Within rev-vdW-DF2, a bilayer of SnSSe (S-Sn-Se from the bottom) on GaSe midway between AbbA BaC and AbbA CbA stacking (stacking listed bottom to top, anions in uppercase, layers strained to a common in-plane lattice constant) (remark: not checked against measurements; sensitive to the choice of valence shells) is found to have an energy with respect to the AbbA BaC stacking configuration of 13.43 meV per unit cell and an interlayer spacing d (between the facing atomic planes) of 3.160 Å.